* WCo2Al [P4/mmm, tetragonal]: rSCAN (remark: doubtful: it includes the strain energy of another functional's geometry) formation energy -0.02 eV per atom
* anhydrous magnesium chloride (MgCl2), two-dimensional (2D) nanosheet: PBE+D4 formation energy -2.00 eV per atom
* Zn2PBr, two-dimensional (2D) nanosheet: r2SCAN (remark: doubtful: it includes the strain energy of another functional's geometry) formation energy -0.52 eV per atom
* In2Al2AsPSb2 [Pmm2, orthorhombic], 1 + 1 superlattice: PET-MAD-S 1.6 (machine-learned potential) formation energy -0.33 eV per atom
* NaAgCl2 [P4/mmm], 1 + 1 superlattice: MACE-MPA-0 (machine-learned potential) formation energy -1.23 eV per atom
* MoWSi4 [P4/mmm, tetragonal], 1 + 1 superlattice: PBEsol formation energy -0.52 eV per atom
* MgCdSi2As4 [I-4]: LDA (remark: doubtful: it includes the strain energy of another functional's geometry) formation energy -0.20 eV per atom
* Li4Ag2BiSb [P-4m2, tetragonal], 1 + 1 superlattice: PET-OMAD-S (machine-learned potential) formation energy -0.42 eV per atom